Q: What does optB88-vdW on rev-vdW-DF2 geometries give for an ordered monolayer of the thiol C7H8S (R-SH → RS* + ½ H2, R = benzyl) on clean Rh(111) (molecules packed at 4.02 per nm², 2 to a cell) (remark: this kind of calculation missed its lab check; such changes were mostly too negative; noisy by about 0.05 eV)?
A: The work function shift relative to the uncoated surface is -1.52 eV.

Q: What does r2SCAN+rVV10 on rev-vdW-DF2 geometries give for an ordered monolayer of the sulfonic acid C18H38O3S (R-SO3H → RSO3* + ½ H2, R = octadecyl) on bare Ir(111) (5.24 molecules per nm², 1 per cell) (remark: this kind of calculation missed its lab check; such changes were mostly too negative)?
A: The work function shift relative to the uncoated surface is -3.48 eV.

Q: What does r2SCAN+rVV10 on rev-vdW-DF2 geometries give for an ordered monolayer of the carboxylic acid C7H6O2 (R-COOH → RCOO* + ½ H2, R = phenyl) on bare NiAl(110) (3.46 molecules per nm², 2 per cell) (remark: this kind of calculation missed its lab check; such changes were mostly too negative)?
A: The work function shift relative to the uncoated surface is -2.08 eV.

Q: What does rev-vdW-DF2 give for an ordered monolayer of the carboxylic acid C13H26O2 (R-COOH → RCOO* + H*, R = dodecyl, H* on a surface anion) on unfunctionalized RuO2(110) (molecules packed at 5.1 per nm², 2 to a cell) (remark: this kind of calculation missed its lab check; r2SCAN+rVV10's magnetism here may be an artefact; such changes were mostly too negative; not every molecule is bonded to the surface; protons moved, so the layer isn't quite the equation's product; without spin, though the layer may be magnetic)?
A: The work function shift relative to the uncoated surface is -1.32 eV.

Task: estimate the rev-vdW-DF2 result for an ordered monolayer of the phosphonic acid C12H24F3O3P (R-PO(OH)2 → RPO3H* + ½ H2, R = 12,12,12-trifluorododecyl) on clean Pt(111) (molecules packed at 5 per nm², 1 to a cell) (remark: this kind of calculation missed its lab check; such changes were mostly too negative; includes a rearrangement of the surface).
Answer: work function shift relative to the uncoated surface -0.46 eV

Task: estimate the BEEF-vdW on rev-vdW-DF2 geometries result for an ordered monolayer of the phosphonic acid C11H25O3P (R-PO(OH)2 → RPO3H* + H*, R = undecyl, H* on a surface anion) on unpassivated (110) face of rutile-structured TiO2 (molecules packed at 5.23 per nm², 2 to a cell) (remark: this kind of calculation missed its lab check; sensitive to the slab's thickness; such changes were mostly too negative; not every molecule is bonded to the surface; protons moved, so the layer isn't quite the equation's product).
Answer: WF shift vs. uncoated substrate (flat-band vacuum-level step) -1.49 eV

Q: What does rev-vdW-DF2 give for an ordered monolayer of the phosphonic acid C18H39O3P (R-PO(OH)2 → RPO3H* + ½ H2, R = octadecyl) on bare Ni(111) (4.81 molecules per nm², 1 per cell) (remark: this kind of calculation missed its lab check; such changes were mostly too negative)?
A: The work function shift relative to the uncoated surface is -1.39 eV.

Q: What does rev-vdW-DF2 give for an ordered monolayer of the alkyne C8H6 (R-C≡CH → RCC* + ½ H2, R = phenyl) on clean Au(111) (molecules packed at 3.43 per nm², 1 to a cell) (remark: this kind of calculation missed its lab check; such changes were mostly too negative; without the herringbone reconstruction)?
A: The work function shift relative to the uncoated surface is -1.83 eV.